Simulation summary

Formula, Case, Functional, Remark, log10 of the relative uptake rate on W(110) versus SiO2 at 150 °C, log10 of the relative uptake rate on W(110) versus SiO2 at 250 °C, log10 of the relative uptake rate on W(110) versus SiO2 at 350 °C
W(110) (clean) vs. a-SiO2 (4.1 OH nm⁻²), "initial uptake of methoxo(methyl)bis(methylcyclopentadienyl)hafnium after the inhibitor butanal (100 Pa; a layer with a one-molecule gap in each cell wherever it stays), precursor supplied at 10 Pa", transition-state theory on optB88-vdW//r²SCAN+rVV10 (no better than guessing on published processes), "r2SCAN+rVV10 missed its lab check on sticking probabilities; first steps on ideal surfaces, not a film's selectivity; one patch of a glass that a learned potential made; the reference surface relaxed to a lower form; the slab has a lower form; this approach missed its lab check on selectivity; uptake on W(110) may be too high", -7.0, -7.2, -7.3